Computed values

When Cs2Rb2Ag2PAs [Pm] is calculated with Hartree-Fock (remark: doubtful: it includes the strain energy of another functional's geometry), the Cs₄Ag₂PAs–Rb₄Ag₂PAs mixing energy (Amm2 endmembers as reference) is 1.223 meV per atom.